Calculated properties

1. Pd5 Rh4 V4 (I4/m): r2SCAN meta-GGA net spin moment 0.26 Bohr magnetons per atom
2. Al2 Cu1 Mn1 Rh2 Ti2 (P-4m2): r2SCAN meta-GGA net spin moment 0.00 Bohr magnetons per atom
3. Ba1 Cr1 Cu1 Se3 (P2_1/m): r2SCAN meta-GGA net spin moment 0.00 Bohr magnetons per atom
4. Ba1 Ce1 Si2 Zn2 (P-3m1): r2SCAN meta-GGA net spin moment 0.00 Bohr magnetons per atom
5. Ba6PtSb2 (P-62m): r2SCAN+rVV10 net spin moment 0.11 Bohr magnetons per atom
6. Ba3 Mn1 O9 Sb2 (C2/c): r2SCAN+U net spin moment 0.00 Bohr magnetons per atom
7. Cl6 Cr1 Cs1 Zn1 (P312): r2SCAN+U+rVV10 net spin moment 0.00 Bohr magnetons per atom
8. Ni1 Si2 Y2 (C2/m): r2SCAN meta-GGA net spin moment 0.13 Bohr magnetons per atom
9. Co4 Ge3 La2 P1 (P4mm): r2SCAN meta-GGA net spin moment 0.34 Bohr magnetons per atom
10. C1 Pt1 Ti2 V1 (P4/mmm): r2SCAN meta-GGA net spin moment 0.00 Bohr magnetons per atom
11. Br12 Sb2 Tl5 (C2/m): r2SCAN+rVV10 net spin moment 0.00 Bohr magnetons per atom
12. Ag1 Pd4 Pt1 (Fddd): r2SCAN meta-GGA net spin moment 0.26 Bohr magnetons per atom
13. YbNiAl2 (Cmcm): r2SCAN meta-GGA net spin moment 0.00 Bohr magnetons per atom
14. As2 Mn1 O8 Ra1 (C2/m): r2SCAN+U net spin moment 0.00 Bohr magnetons per atom
15. Co1 Fe1 Ga1 Si1 (F-43m): r2SCAN meta-GGA net spin moment 0.00 Bohr magnetons per atom
16. Al7 Mn5 Sc1 (Imm2): r2SCAN meta-GGA net spin moment 0.00 Bohr magnetons per atom
17. F6 Mn1 Sr1 (P-31c): r2SCAN+U net spin moment 0.00 Bohr magnetons per atom
18. NaBa3RuIrO9 (P63mc): r2SCAN meta-GGA net spin moment 0.00 Bohr magnetons per atom
19. Ga1 I1 Ni1 O6 (P-31c): r2SCAN meta-GGA net spin moment 0.00 Bohr magnetons per atom
20. Cl8 Fe2 V1 (C2/m): r2SCAN+U+rVV10 net spin moment 0.00 Bohr magnetons per atom
21. Co1 Ti3 Zn2 (P4/mmm): r2SCAN meta-GGA net spin moment 0.24 Bohr magnetons per atom
22. Ag2 Cl8 Cu1 Pu1 (P-1): r2SCAN+U+rVV10 net spin moment 0.00 Bohr magnetons per atom
23. Ga1 O6 Rh1 Ta1 (P4_2nm): r2SCAN meta-GGA net spin moment 0.00 Bohr magnetons per atom
24. F6 Fr2 Gd1 K1 (P-1): r2SCAN meta-GGA net spin moment 0.70 Bohr magnetons per atom